Simulation summary

tetragonal MnNiBe2P (#129) by r2SCAN+rVV10 => crystal density 5.13 g/cm3, energy relative to the most stable decomposition products 107 meV per atom, cohesive energy 4.28 eV atom⁻¹, N(EF) 0.19 per eV per atom
WFe2 (P63/mmc) by DFT-PBE => crystal density 13.36 g/cm3, energy relative to the most stable decomposition products -13 meV per atom, cohesive energy 6.11 eV atom⁻¹, N(EF) 0.91 per eV per atom
Be5Ge3Si2N10 (Pm) by DFT-PBE => crystal density 4.23 g/cm3, energy relative to the most stable decomposition products 14 meV per atom, cohesive energy 5.41 eV atom⁻¹
tetragonal LiTaO2F2 (#129) by r2SCAN+rVV10 => crystal density 6.52 g/cm3, energy relative to the most stable decomposition products 68 meV per atom, cohesive energy 6.10 eV atom⁻¹
AgBiS2 (R-3m) by DFT (r2SCAN) => crystal density 7.11 g/cm3, energy relative to the most stable decomposition products 8 meV per atom, cohesive energy 3.08 eV atom⁻¹; vs observed: AgBiS2 (matildite, P-3m1): density = 6.9 g/cm³ (measured density)
tetragonal Ru5IrSi4 (#123), ISPIN = 1 by DFT-PBE => crystal density 10.37 g/cm3, cohesive energy 6.41 eV atom⁻¹, N(EF) 0.63 per eV per atom
hexagonal Rb2TaSbO6 (#187) by DFT (r2SCAN) => crystal density 6.42 g/cm3, energy relative to the most stable decomposition products 72 meV per atom, cohesive energy 5.13 eV atom⁻¹
rhombohedral Ba3Ir2O9 (#166) by DFT (r2SCAN) => crystal density 7.98 g/cm3, energy relative to the most stable decomposition products 10 meV per atom, cohesive energy 5.18 eV atom⁻¹
As2Te (P-3m1) by r2SCAN+rVV10 => crystal density 5.64 g/cm3, energy relative to the most stable decomposition products 87 meV per atom, cohesive energy 2.79 eV atom⁻¹, N(EF) 0.12 per eV per atom
orthorhombic YbBiO4 (#70) by DFT (r2SCAN) => crystal density 9.93 g/cm3, cohesive energy 4.56 eV atom⁻¹
monoclinic K3TiF6 (#14) by r2SCAN+U => crystal density 2.76 g/cm3, energy relative to the most stable decomposition products 9 meV per atom
rhombohedral Li2HfI6 (#146) by r2SCAN+rVV10 => crystal density 5.24 g/cm3, cohesive energy 3.24 eV atom⁻¹
orthorhombic Ba2Pt2Sn (#43) by DFT (r2SCAN) => crystal density 9.28 g/cm3, energy relative to the most stable decomposition products 44 meV per atom, cohesive energy 4.63 eV atom⁻¹, N(EF) 0.15 per eV per atom
triclinic LuFe2O4 (#1) by r2SCAN+U => crystal density 6.75 g/cm3
monoclinic Sr4MnO5 (#12) by r2SCAN+U => crystal density 4.76 g/cm3, energy relative to the most stable decomposition products 59 meV per atom
cubic CsAgCl2 (#205) by DFT (r2SCAN) => crystal density 3.40 g/cm3, energy relative to the most stable decomposition products 79 meV per atom, cohesive energy 2.93 eV atom⁻¹